compound & space group & functional & remark & bulk modulus [GPa] & expt. \\
\hline
BaAgBiSe$_{3}$ & P2$_{1}$/m, no. 11 & SevenNet-l3i5 (machine-learned potential) & - & 32 & - \\
K5NaP2 & P3m1 & SevenNet-0 (machine-learned potential) & doubtful: the cell is unstable against strain in DFT & 16 & - \\
Rb$_{2}$LiCdF$_{6}$ & Fm$\bar{3}$m, no. 225 & SevenNet-0 (machine-learned potential) & - & 38 & - \\
ordered MoSe$_{1.6}$Te$_{0.4}$ & Cm, no. 8 & PET-MAD-S 1.6+D3(BJ) (machine-learned potential) & - & 39 & - \\
ordered Pd$_{4}$Se$_{0.5}$S$_{0.5}$ & P$\bar{4}$, no. 81 & PET-MAD-S 1.6 (machine-learned potential) & - & 141 & - \\
Mg2ZnV2O8 & C2/m & HSE06 & - & 124 & - \\
Bi$_{5}$Sb$_{3}$S$_{12}$ & Pm, no. 6 & PET-OMAD-S+D3(BJ) (machine-learned potential) & - & 54 & - \\
β-cristobalite SiO$_{2}$ & I$\bar{4}$2d, no. 122 & PBEsol & - & 22 & SiO2 (amorphous, fused silica): bulk modulus 38 GPa \\
InGa4AsSb4 & R3m & PBEsol & - & 51 & - \\
La$_{2}$Ag$_{3}$CuAl$_{4}$ & P$\bar{4}$m2, no. 115 & PET-MAD-S 1.6 (machine-learned potential) & - & 79 & - \\
CuSbSe & P2$_{1}$3, no. 198 & PBEsol & - & 81 & - \\
ordered AtBr$_{0.5}$Cl$_{2.5}$ & Cm, no. 8 & HSE06+D3(BJ) & doubtful: it relaxed to a cell whose proportions differ from the given one's by over 8% & 12 & - \\